Simulation summary

With PBEsol, with the gap widened to HSE06's, we obtain for TmOsH5 [Cmcm] (remark: 4f levels left out) an electronic permittivity with the gap widened to HSE06's of 7.3 and a static permittivity with the gap widened to HSE06's of 23.3.

With r²SCAN, we obtain for Fe₃Sn (110) [Pm3̄m, no. 221] a work function of 4.2 eV.

Calculations on Ni₅SiO₈ [C2/m, no. 12] with r2SCAN+U yield a volume of 10 Å³/atom.

With r2SCAN+U, we obtain for RaNiO(O₂) [Cmc2₁, no. 36] a bulk modulus of 68 GPa.

Calculations on NdDyBiO₄I [P4mm, no. 99] with HSE06 yield a volume of 19 Å³/atom.

With r2SCAN+U, we obtain for Cs₁₂Cu₅V₆O₂₄ [P1̄, no. 2] a computed gap's slope with the logarithm of the volume of 0.48 eV, a gap's slope with pressure of -23.1 meV per GPa and a computed least direct gap's slope with the logarithm of the volume of 0.47 eV.

Calculations on Pd₄AuO₅ [P4₂/m, no. 84] with r²SCAN yield a density of 8.98 g/cm³, an energy above competing phases of 54 meV/atom, a cohesive energy of 3.85 eV/atom and a states at Fermi level of 0.17 per eV per atom.

Calculations on Sc₆ReRu₇Sn₂ [R3̄m, no. 166] with r²SCAN yield a formation energy of -0.5 eV/atom.

With Boltzmann equation in r2SCAN, we obtain for Zn₂SiO₄ phase II (temperature: 300) a mean lattice thermal conductivity at 300 K by the Boltzmann equation in r2SCAN of 10.52 W/(m K), a lattice thermal conductivity in its worst direction at 300 K by the Boltzmann equation in r2SCAN of 10.25 W/(m K), a ratio of the best direction's lattice thermal conductivity to the worst's at 300 K by the Boltzmann equation in r2SCAN of 1.08, a mean width of the phonons, as a share of their frequency, at 300 K by the Boltzmann equation in r2SCAN of 1.31 % and a share of the lattice thermal conductivity that is tunnelling between modes at 300 K by the Boltzmann equation in r2SCAN of 2.50 %.

With r2SCANh, we obtain for NaAu₃Ga₄S₈ [Pbam, no. 55] a computed band gap of 2.6 eV.

Calculations on 3R-AgRhO₂ with r2SCAN with the gap of HSE06, with independent particles yield a film's extinction coefficient k at 248 nm of 1.44 and a film's refractive index n at 248 nm of 2.82.

Calculations on ZnGa₂SiAs₄ [I4̄2m, no. 121] with HSE06, with r2SCAN's spin-orbit correction yield a computed band gap in the photodiode of 1.61 eV.